First-principles data

1. amorphous WO3, reaction W-O + HF → W-F + H-O of one molecule with one W-O bond, at one 1.93 Å bond picked as typical, with the attacked W bonded to 6 O, and the leaving O to 2 W at an angle of 109° to the bond: r²SCAN+rVV10 (remark: barely checked against measurements; a learned potential made the glass; its cells are open ones, with large voids; probably about 0.2 eV too low, to judge by coupled cluster on molecules; the search is unsure in glasses with a metal; the attacked bond doesn't fully break) TS energy (relative to the isolated molecule and bare glass) 0.34 eV, Ea (from the molecule's lowest state next to the bond) 0.82 eV